DFT results

Within r²SCAN+U, FeAl₁₀Mo₉O₃₀ in P1 is found to have an incompressibility of 136 GPa.